Calculated properties

Calculations on a bilayer of α-In2Se3 (fourfold side up) on α-In2Se3 (fourfold side down) midway between AbBcA BaCcB and AbBcA CbAaC stacking (2 GPa pressure applied perpendicular to the layers, first letter is the lowest site, anion sites in capitals) with optB86b-vdW (remark: not checked against measurements; a layer's own planes slip at some shifts, so it may keep its form only by symmetry; sensitive to the choice of valence shells) yield an energy (enthalpy) relative to AbBcA BaCcB stacking of 47.41 meV per unit cell and an interlayer separation measured between the facing planes of atoms of 2.771 Å.